According to rev-vdW-DF2, an adlayer of CN on Al-terminated NiAl(100) (1.0 nm² cell) (remark: not checked against measurements) has an average formation energy per adsorbate at a coverage of 9.0 nm⁻², relative to gas-phase CH₄, NH₃ and H₂ of 2.19 eV.
According to rev-vdW-DF2, an adlayer of CH on Al/Cu-terminated θ-CuAl2(101) (1.41 nm² cell) (remark: not checked against measurements) has a mean formation energy per adsorbate at 0.7 per nm², against CH₄(g) and H₂(g) of 1.64 eV and a mean formation energy per adsorbate at 2.1 per nm², against CH₄(g) and H₂(g) of 1.58 eV.
According to optB88-vdW//rev-vdW-DF2, an adlayer of atomic Cl on Al/Cu-terminated η2-CuAl(001) (axes b < c < a) (A = 1.23 nm²) (remark: not checked against measurements; the surface itself rearranges; may be far too high, as forms that rebuild the surface were set aside) has a mean energy of formation per adsorbate from Cl₂(g) at 10.6 per nm² of -2.15 eV.
At the RPBE//rev-vdW-DF2 level, surface-bound CH₃O on the (100) facet of iridium (A = 1.19 nm²) shows an average formation energy per adsorbate at a coverage of 8.4 nm⁻², relative to gas-phase CH₄, H₂O and H₂ of 1.91 eV and an average formation energy per adsorbate at a coverage of 10.1 nm⁻², relative to gas-phase CH₄, H₂O and H₂ of 2.24 eV.
At the RPBE//rev-vdW-DF2 level, O adlayer on the mixed Al/Ru-terminated RuAl(110) surface (A = 1.01 nm²) (remark: not checked against measurements; the surface itself rearranges; at best metastable in rev-vdW-DF2; may be far too high, as forms that rebuild the surface were set aside) shows a mean energy of formation per adsorbate from O₂(g) at 15.8 per nm² of -2.36 eV.
At the RPBE//rev-vdW-DF2 level, an adlayer of atomic C on Rh(100) (1.16 nm² cell) (remark: the surface itself rearranges) shows a mean formation energy per adsorbate at 15.5 per nm², against CH₄(g) and H₂(g) of 1.82 eV.
At the optB88-vdW//rev-vdW-DF2 level, an adlayer of NiCp on Al-terminated Ni2Al3(10-11) (A = 1.93 nm²) (remark: not checked against measurements) shows an adlayer formation energy per adsorbate at 0.5/nm², with bulk Ni, gaseous CH₄ and gaseous H₂ as reference states of 3.50 eV, an adlayer formation energy per adsorbate at 1.0/nm², with bulk Ni, gaseous CH₄ and gaseous H₂ as reference states of 3.48 eV, an adlayer formation energy per adsorbate at 1.6/nm², with bulk Ni, gaseous CH₄ and gaseous H₂ as reference states of 3.48 eV, an adlayer formation energy per adsorbate at 2.1/nm², with bulk Ni, gaseous CH₄ and gaseous H₂ as reference states of 3.47 eV, an adlayer formation energy per adsorbate at 2.6/nm², with bulk Ni, gaseous CH₄ and gaseous H₂ as reference states of 3.63 eV and an adlayer formation energy per adsorbate at 3.1/nm², with bulk Ni, gaseous CH₄ and gaseous H₂ as reference states of 3.81 eV.
According to r2SCAN+rVV10//rev-vdW-DF2, CH₃C adlayer on Al-terminated D0_23 ZrAl₃(110) (A = 1.47 nm²) (remark: not checked against measurements; the surface itself rearranges; may be too high, as it was run without spin) has a mean formation energy per adsorbate at 8.2 per nm², against CH₄(g) and H₂(g) of 2.57 eV, a mean formation energy per adsorbate at 8.8 per nm², against CH₄(g) and H₂(g) of 2.65 eV and a mean formation energy per adsorbate at 10.2 per nm², against CH₄(g) and H₂(g) of 2.78 eV.